An Y-for-Al substitution in rhombohedral LaAlO<sub>3</sub> was studied in DD-RSH-CAM, where its zero phonon line (electron capture at charge +1) equals 5.32 eV, its relaxation energy (electron capture at charge +1) equals 1.47 eV, its mean phonon energy (electron capture at charge +1) equals 64 meV, its lower bound on the Huang Rhys factor (electron capture at charge +1) equals 23.1, its classical barrier to nonradiative capture (electron capture at charge +1) equals 2.51 eV and its emission peak if radiative (electron capture at charge +1) equals 3.85 eV.
PtAl<sub>2</sub> (space group #225) (CaF2-type, uniaxial tensile stress along [100] superimposed on a fixed hydrostatic pressure of 8 GPa, other stresses relaxed, stress and strain measured from the pressurized state) was studied in RPBE (remark: not checked against measurements; in r2SCAN an instability sets in before the peak), where its ideal tensile strength (first peak of the true stress) equals 40.5 GPa and its engineering tensile strain at the peak stress equals 55 %.
Within RPBE on rescaled rev-vdW-DF2 geometries, Ta_Ru in Ru(10-11) (site depth 4.4 Å) (remark: the same calculation in rev-vdW-DF2 missed its lab check on pure metals) is found to have a substitution energy (Ta taken from solid Ta, Ru returned to solid Ru) of -0.75 eV.
The Si-Nb pair (Si<sub>Hf</sub>–Nb<sub>Hf</sub>) in baddeleyite-type HfO<sub>2</sub> (total spin moment of 1 μB in the +2 charge state and 0 μB in the +1 charge state) was studied in DD-r²SCAN (remark: the same atoms are lower as another defect; such values missed their lab check), where its vertical emission energy if radiative (electron capture at charge +2) equals 4.14 eV.